At the r²SCAN level, beta-Zn3BO7P shows a conduction-band effective mass parallel to the ab plane of 0.44 m_e and an electron effective mass me* along the c direction of 0.50 m_e. According to r²SCAN, Ni4LaAs2 (R-3m, no. 166) has an imaginary part of the dielectric constant due to interband transitions at 0.5 eV of 55, an imaginary part of the dielectric constant due to interband transitions at 0.75 eV of 45, an imaginary part of the dielectric constant due to interband transitions at 1 eV of 27, an imaginary part of the dielectric constant due to interband transitions at 1.25 eV of 23, an imaginary part of the dielectric constant due to interband transitions at 1.5 eV of 17 and an imaginary part of the dielectric constant due to interband transitions at 2 eV of 14. At the r²SCAN level, FeMnTaTi (P4mm, no. 99) shows an abs(CQ) for Ta of 225 MHz, a highest zero-field quadrupole resonance frequency of the Ta nuclei of 48.1 MHz, an EFG tensor eigenvalue Vzz for Mn of 1.14 ×10²¹ V/m², an asymmetry parameter of the electric field gradient at Mn of 0.00, an abs(CQ) for Mn of 9.13 MHz and a highest zero-field quadrupole resonance frequency of the Mn nuclei of 2.74 MHz. According to r²SCAN, NbTiBiO6 (P-31c, no. 163) has a formation energy per atom of -2.6 eV/atom. At the r²SCAN level, K4FrF5 (C2/m, no. 12) shows an electron band mass of 0.48 m_e. According to r²SCAN, Sr5Cd3 (I4/mcm) has a formation energy per atom of -0.3 eV/atom. At the r²SCAN level, YBe3P3 (R-3) shows a splitting of the top two valence bands of 0.00 eV. At the r²SCAN level, IrSr4Ba (C2/m, no. 12) shows a mean net atomic charge of Ba from Bader analysis of 0.17 e, a mean net atomic charge of Sr from Bader analysis of 0.61 e and a mean net atomic charge of Ir from Bader analysis of -2.48 e.